DFT results

1. orthorhombic As2BIn3N2 (space group Pmm2): HSE06 DOS within ~0.2 eV of EF 0.312 states/eV per atom
2. C4Cl3CoO4Pb (space group R3): PET-OMAD-S+D3(BJ) (machine-learned potential) bulk elastic modulus 8 GPa
3. orthorhombic Ga3InPSb3 (space group Amm2), under biaxial strain of +3% in the (100) plane, other dimensions fixed: HSE06 calculated minimum direct band gap 0.155 eV
4. HfTa2TiO8 (space group P2/m), at 7.5 GPa: HSE06 calculated E_gap 0.00 eV
5. orthorhombic SV (space group Cmcm), lattice fixed to that of VSe: PBEsol magnetic moment 0.00 Bohr magnetons per atom
6. orthorhombic BaNiO5Yb2 (space group Immm): HSE06 (remark: 4f levels left out) calculated E_gap 3.34 eV
7. monoclinic C5H10N2O6 (space group P2_1), pressurized to 4 GPa: r²SCAN+D3(BJ) lowest ω_opt(Γ) (< 0 if imaginary) 74.20 cm⁻¹
8. Mg2LaSi2 (space group P4/mmm): PBEsol mean atomic volume 21.1 Å³/atom